According to r2SCAN+rVV10, a neutral Cl vacancy defect (Vac_Cl) in vacancy-ordered double perovskite cesium hexachlorostannate (Fm-3m) (36-atom host supercell) has a total spin moment ms of the cell of 1 Bohr magnetons and a largest local spin magnetic moment μ_spin of 0.313 Bohr magnetons.
At the DFT (LDA) level, trigonal MgAl2H8 (magnesium alanate) (P-3m1) shows an average volume per atom of 11.9 Å3/atom.
At the DFT (LDA) level, the (11-20) surface of GaScN2 (R3m) (5.0 Å film) shows a CBM depth below vacuum of 3.20 eV.
At the HSE06@PBE level, the (010) facet of orthorhombic ordered Sn0.5Si0.5O2 (Cmmm) (slab thickness = 12.9 Å) shows an ionization energy of 8.59 eV.
According to DFT (PBE), rhombohedral As2FeAlO6 (R3m) has a largest local spin magnetic moment μ_spin of 3.952 Bohr magnetons.
According to DFT (r2SCAN), monoclinic H4MgZnO4 (C2/m) has a calculated bandgap of 3.62 eV.
At the PBE+D3 level, hexagonal MgPb2 (P-6m2) shows a DOS within ~0.2 eV of EF of 0.467 states/eV per atom.
At the DFT (PBE) level, the (010) facet of orthorhombic BaAg2SnSe4 (I222) (slab thickness = 7.7 Å) shows a calculated lowest direct bandgap of 1.535 eV.
At the PET-OMAD-S (machine-learned potential) level, substitutional Ti on the Hf site (Ti_Hf) in trigonal HfTaNbC3 (P3m1) (1/4 substitution) shows a substitution energy E_sub of 0.28 eV.
According to DFT (LDA), SnGePCl (Pmn21) has a calculated lowest direct bandgap of 1.180 eV.
At the SevenNet-l3i5 (machine-learned potential) level, Cl substituting for O in LaOH (P4/nmm) (1 in 8) shows a substitution energy E_sub of 2.63 eV.
According to DFT (PBEsol), the (11-20) surface of KLuS2 (R-3m) (6.0 Å film) (remark: doubtful: it includes the strain energy of another functional's geometry) has a surface energy γ of 0.86 J m-2.
At the DFT (PBEsol) level, triclinic LiAgMgC2O6 (P1) shows a ρ_calc of 3.814 g cm⁻³, a nearest-neighbor distance averaged over all atoms of 1.519 angstrom, a mean bond length at the Ag site for 3-fold coordination of 2.304 angstrom and a mean bond length at the Li site for 3-fold coordination of 2.000 angstrom.
According to r2SCAN+D3(BJ), monoclinic WSeTe (Pm) has an E_form of -0.34 eV per atom.
At the DFT (r2SCAN) level, the (001) surface of Sr (Im-3m) (16.3 Å film) shows an E_vac − EF of 2.52 eV. Experiment gives Sr (Fm-3m) a work function of 2.74 eV (approximate, photoelectric threshold).
According to revPBE+D3(BJ), the (100) facet of tetragonal La2GaAlO6 (I4/m) (slab thickness = 10.8 Å) has a calculated bandgap of 3.41 eV.
At the DFT (LDA) level, substitutional S on the Br site (S_Br) in a sheet of MoAsBr (1/12 substitution) (remark: doubtful) shows an E_vac − EF of 5.89 eV.
According to DFT (PBEsol), the (11-20) surface of wurtzite AlN (P63mc) (4.7 Å film) has an ionization energy of 5.44 eV. In experiments on AlN (P63mc), the ionisation energy is 9.5 eV (air-exposed epitaxial film, unchanged after sputter and anneal, synchrotron ARUPS).
According to PBE+D3(BJ), a sheet of InS (P63/mmc) (3 layers) has an ionization energy of 5.99 eV.
At the WC level, the (001) surface of rock-salt TiN (Fm-3m) (10.5 Å film) (remark: doubtful: it includes the strain energy of another functional's geometry) shows a surface energy γ of 1.45 J m-2.
At the revTPSS level, a sheet of WMoTe4 (Pmma) (3 layers) shows an ionization energy of 4.78 eV.
According to HSE06+D3(BJ), monoclinic BiSbSTe2 (Cm) has a calculated bandgap of 0.53 eV.
According to DFT (PBE), neutral C on the Ge site (C_Ge) in rhombohedral Si2CGe (R3m) (28 atoms per supercell, pure elements as reference) has a ΔEf of 4.20 eV.
According to HSE06@PBE, the (110) facet of tetragonal barium peroxide (slab thickness = 13.3 Å) (remark: doubtful: the cell, or its vacuum, may be too small for this result) has a calculated lowest direct bandgap of 3.851 eV.